Computed values

Task: estimate the r2SCAN+rVV10 result for antiperovskite La3AlC.
Answer: cell volume per atom 28 Å^3/atom

Q: What does r2SCAN give for ordered Mg0.8Cd0.2Te (space group I-4)?
A: The bulk elastic modulus is 38 GPa.